Calculated properties

At the optB88-vdW level, monoclinic Sb2AsTe2 in C2/m, monoclinic shows a calculated electronic band gap of 0.00 eV.